{"compound": "rhombohedral NaHoS2(10-14)/orthorhombic AgCu2PS4(010)", "method": "r2SCAN+rVV10 with HSE06 band edges", "remark": "4f levels left out", "barrier height for holes going from NaHoS2 to AgCu2PS4 [eV]": -0.158, "barrier height for electrons going from AgCu2PS4 to NaHoS2 [eV]": 0.458}
{"compound": "P-3m1 MgCl2(0001) on P-4m2 InGaSb2(112) [zincblende (110)]", "method": "r2SCAN+rVV10 with HSE06 band edges", "barrier height for holes going from MgCl2 to InGaSb2 [eV]": -4.53, "barrier height for electrons going from InGaSb2 to MgCl2 [eV]": 2.36}
{"compound": "Fm-3m Cu(110) on C2/m MgV2O6(10-1), fit 4", "method": "r2SCAN+rVV10", "remark": "this method failed a lab check: work of separation", "work of separation (WoS) [J/m^2]": 1.06}
{"compound": "interface of GaAs1−xSbx (x = 0.625) with Al0.375Ga0.625As0.4375Sb0.5625, (001) orientation, at the in-plane lattice constant of GaSb", "method": "HSE06 with spin–orbit coupling", "barrier height for electrons going from GaAs0.375Sb0.625 to Al0.375Ga0.625As0.4375Sb0.5625 [eV]": 0.334, "barrier height for holes going from GaAs0.375Sb0.625 to Al0.375Ga0.625As0.4375Sb0.5625 [eV]": 0.210, "calculated E_g(GaAs0.375Sb0.625) [eV]": 0.254, "calculated E_g(Al0.375Ga0.625As0.4375Sb0.5625) [eV]": 0.797}
{"compound": "ZrSe2/WSe2 van der Waals heterostructure", "method": "r2SCAN+rVV10", "interlayer binding energy [meV/Å^2]": 15.5, "interlayer distance [Å]": 3.55, "interface dipole [eV]": 0.0950}
{"compound": "interface of LaInxY1−xO3 (x = 0.5) with BaZrO3, (001) orientation, at the in-plane lattice constant of LaSc0.75Lu0.25O3", "method": "a dielectric-dependent hybrid with spin–orbit coupling", "remark": "this method failed a lab check: barrier for electrons", "barrier height for electrons going from LaIn0.5Y0.5O3 to BaZrO3 [eV]": -1.57}
{"compound": "film of cubic ScPt(110) on orthorhombic BaSiO3(001)", "method": "r2SCAN+rVV10", "shortest distance across the interface [Å]": 2.12, "interface dipole [eV]": 3.09}
{"compound": "film of orthorhombic LaRh(111) on tetragonal Ba2ZrO4(001), lattice match 2", "method": "r2SCAN+rVV10", "shortest distance across the interface [Å]": 2.39, "interface dipole [eV]": 1.90}
{"compound": "cubic SrTiO3(100)/tetragonal CdZnTe2(001) [zincblende (100)], lattice match 2", "method": "r2SCAN+rVV10 with HSE06 band edges", "barrier height for holes going from SrTiO3 to CdZnTe2 [eV]": -1.81, "barrier height for electrons going from CdZnTe2 to SrTiO3 [eV]": -0.00142}
{"compound": "rhombohedral LaSb5O12(10-14)/cubic AlAs(110)", "method": "r2SCAN+rVV10 with HSE06 band edges", "barrier height for holes going from LaSb5O12 to AlAs [eV]": -2.65, "barrier height for electrons going from AlAs to LaSb5O12 [eV]": 0.0694}
{"compound": "Fm-3m Pd(100) on I-4 ZnIn2Te4(001), fit 2", "method": "r2SCAN+rVV10", "remark": "this method failed a lab check: work of separation", "work of separation (WoS) [J/m^2]": 2.20}
{"compound": "orthorhombic BaBr2(100)/tetragonal SnO2(100)", "method": "r2SCAN+rVV10 with HSE06 band edges", "barrier height for holes going from BaBr2 to SnO2 [eV]": 1.48, "barrier height for electrons going from SnO2 to BaBr2 [eV]": 3.82}
{"compound": "Cd(0001)/ZrSiO4(101)", "method": "r2SCAN+rVV10", "interfacial distance [Å]": 2.52}
{"compound": "F-43m BeS(110) on P63/m Si3N4(10-10)", "method": "r2SCAN+rVV10", "work of separation (WoS) [J/m^2]": 1.18, "shortest distance across the interface [Å]": 1.60, "interface dipole [eV]": 0.00239}
{"compound": "film of rhombohedral PdCoO2(01-15) on β-Ta2N(11-2-1)", "method": "r2SCAN+rVV10", "work of separation (WoS) [J/m^2]": 3.64, "shortest distance across the interface [Å]": 1.97, "Φ(PdCoO2) − Φ(Ta2N) [eV]": -0.0423}
{"compound": "orthorhombic Sb2Se3(100)/cubic Si(100)", "method": "r2SCAN+rVV10 with HSE06 band edges", "barrier height for holes going from Sb2Se3 to Si [eV]": 0.159, "barrier height for electrons going from Si to Sb2Se3 [eV]": 0.384}